Computed values

Crystal, Space group, Case, Theory, Remark, Result
TaIrPtNi, I-4m2, -, r2SCAN meta-GGA, -, "density of states within about 0.2 eV of the Fermi level 0.672 states/eV per atom; mean Fermi velocity 3.589 10⁵ m/s; Drude plasma energy (mean over directions) 4.727 eV; Drude plasma energy (in the basal plane) 4.265 eV; Drude plasma energy (along c) 5.536 eV; resistivity times mean free path, ρλ (mean over directions) 10.97 10⁻¹⁶ Ω m²"
Pb₄GeSn₃, Amm2, -0.8% biaxial strain in the (010) plane, HSE06 hybrid DFT, -, "density of states within about 0.2 eV of the Fermi level 0.108 states/eV per atom; energy relative to the unstrained cell 1.060 meV/atom; mean in-plane stress, positive in tension -0.581 GPa"
TaSi2C3, Imm2, -, rSCAN, -, density of states within about 0.2 eV of the Fermi level 0.327 states/eV per atom
GaCoMn₂, F4̄3m, +2.4% biaxial strain in the (111) plane, GGA-PBEsol, doubtful, "density of states within about 0.2 eV of the Fermi level 0.323 states/eV per atom; mean Fermi velocity 1.692 10⁵ m/s; spin polarisation near the Fermi level 79.17 %; largest spin moment on one atom 2.707 μB; energy relative to the unstrained cell 16.73 meV/atom; mean in-plane stress, positive in tension 9.357 GPa"
ScZn5, F-43m, -, TPSS, -, density of states within about 0.2 eV of the Fermi level 0.429 states/eV per atom
CsRbHg2Bi2, P4mm, -, r2SCAN+SOC, -, density of states within about 0.2 eV of the Fermi level 0.260 states/eV per atom
K2PtCl6-type WRb₂Cl₆, -, -, WC, -, density of states within about 0.2 eV of the Fermi level 1.236 states/eV per atom
cubic Laves phase Pt₂Na, -, -, GGA-PBEsol, doubtful, density of states within about 0.2 eV of the Fermi level 0.400 states/eV per atom
In₂Na₄PSb, Amm2, on the lattice of Na4Ag2PSb, DFT-LDA, -, density of states within about 0.2 eV of the Fermi level 0.506 states/eV per atom
Sc2HfTe4, Cmmm, -, BEEF-vdW, -, density of states within about 0.2 eV of the Fermi level 0.647 states/eV per atom
Al₃La, Pm3̄m, -, r2SCAN meta-GGA, doubtful, density of states within about 0.2 eV of the Fermi level 0.415 states/eV per atom; mean Fermi velocity 6.565 10⁵ m/s
Cu₅Sc, F4̄3m, -, PBEsol+SOC, -, density of states within about 0.2 eV of the Fermi level 0.599 states/eV per atom
B2 CoSi, -, "+1% uniaxial strain along [001], other dimensions held", GGA-PBEsol, -, "density of states within about 0.2 eV of the Fermi level 0.893 states/eV per atom; mean Fermi velocity 2.582 10⁵ m/s; spin polarisation near the Fermi level -53.28 %; largest spin moment on one atom 0.490 μB; energy relative to the unstrained cell 0.309 meV/atom; uniaxial stress, positive in tension 1.730 GPa"
Rh₂Ba₂Si₃Ge₃, C2, -2.25% uniaxial strain along [001], PBEsol+SOC, -, density of states within about 0.2 eV of the Fermi level 0.420 states/eV per atom
Si5C, P3m1, at 4 GPa, r2SCAN meta-GGA, -, density of states within about 0.2 eV of the Fermi level 0.090 states/eV per atom
L12 Ni3Ge, Pm-3m, -, rSCAN, "doubtful: the average over energy may be far from the value at the Fermi level itself, and can even change the other way", density of states within about 0.2 eV of the Fermi level 0.576 states/eV per atom